Computed values

Within r2SCAN+rVV10, CdAlBr4 (space group P-1) is found to have an energy above hull of 0.0 meV/atom, a cohesive energy of 2.93 eV/atom and a density of 4.11 g/cm³.